Computed values

| Crystal | Space group | Case | Method | Remark | Result |
|---|---|---|---|---|---|
| potassium lanthanum titanium oxide KLaTi2O6 | I-42m | - | vdW-DF-cx | doubtful | effective mass of electrons 1.03 m_e |
| CrAsBr | R3m | Si replacing As (site 2 of 2), 25% Si substitution | MS2 | - | calculated occupied-unoccupied gap 0.000 eV |
| SnSi3Ge4 | P-43m | - | GFN1-xTB (tight binding) | - | calculated occupied-unoccupied gap 0.076 eV |
| intermetallic FePtNi | Imm2 | - | DFT (PBE) | - | volume per atom 13.0 Å3/atom |
| GaAl2PAs2 | Imm2 | (0 1 0) facet, 12.0-Å-thick slab | RPBE+D3 | doubtful: it includes the strain energy of another functional's geometry | surface energy γ 0.92 J/m² |
| intermetallic MoRu3 | P63/mmc | (0001) facet, 12.9-Å-thick slab | DFT (PBEsol) | doubtful: it includes the strain energy of another functional's geometry | surface energy γ 2.77 J/m² |
| OsSbS | P21/c | - | DFT (PBEsol) | - | shortest interatomic distance d_min 2.329 Å |
| MgZnSSe | P3m1 | - | DFT (PBEsol) | - | elastic stiffness constant C44 16.76 GPa; Poisson's ratio (Hill) 0.345; polycrystalline longitudinal sound velocity 4.885 km/s; v_t (polycrystal) 2.374 km/s; Debye temperature derived from elastic moduli 281.1 K |
| t-BaSnF4 | - | nanosheet, 1L | revPBE+D3(BJ) | - | ionization potential 5.54 eV |
| NbSTe | P-6m2 | Bi replacing S, 1 in every 8 substituted | PBE+D3(BJ) | - | DOS within ~0.4 eV of E_F 0.794 states/eV per atom |
| TiCo | Pm-3m | (110) surface, 12.5 Å film | optB88-vdW | - | WF 4.50 eV |
| titanium silicide TiSi2 | - | thin film exposing the (001) face, roughly 11 Å in thickness, outermost Ti sites occupied by Hf | RPBE | - | WF 3.37 eV |
| Zn5S3Te2 | C2 | (1 0 0) facet, 8.9-Å-thick slab | r2SCAN meta-GGA | doubtful: it includes the strain energy of another functional's geometry | surface energy γ 0.75 J/m² |
| GeSn2N4 | I-42d | - | SevenNet-l3i5 (machine-learned potential) | - | volume per atom 13.0 Å3/atom |
| Fe3CoNi2 | P4/mmm | Ru substituting for Fe (next to 4 Fe and 8 Ni), under +1% of biaxial strain in the (001) plane, 16.7% Ru | r2SCAN meta-GGA | - | DOS within ~0.4 eV of E_F 0.792 states/eV per atom; near-E_F spin polarization -57.04 %; net magnetic moment of the simulation cell (spin only) 22.28 Bohr magnetons; highest spin magnetic moment among all atomic sites 3.050 Bohr magnetons |
| platinum palladium nickel silicide PtPd2Ni3Si3 | Amm2 | - | MACE-MPA-0 (machine-learned potential) | - | G_VRH 60.76 GPa; Young's modulus (Voigt–Reuss–Hill average) 164.0 GPa |